Calculated properties

Task: estimate the r²SCAN result for monoclinic WNb₂SiGe₅ (space group C2, No. 5).
Answer: average distance from Si to its 14 nearest neighbors 2.905 angstrom and average distance from Ge to its 14 nearest neighbors 2.918 angstrom

Task: estimate the r²SCAN result for Nb2WSi3Ge3 (space group C2).
Answer: average distance from Si to its 14 nearest neighbors 2.879 angstrom and average distance from Ge to its 14 nearest neighbors 2.881 angstrom